Simulation summary

Formula; Case; Method; Remark; Zinc-67 quadrupolar coupling C_Q [MHz]
amorphous Ga-Zn-O with Ga:Zn = 5:1; "Zn atom (bonded to 5 O; to 4 O without the defect; 2.58 Å from the defect) at an O vacancy holding two H (charge +2; as one H on metal and a hydroxyl; the missing O was bonded to 3 Ga; nearest metals Ga at 1.8 Å, Ga at 1.8 Å, Ga at 2.5 Å, Ga at 3.3 Å and Ga at 3.4 Å)"; LAK on r2SCAN geometries; "such values missed their lab check; a learned potential made the glass"; -28.4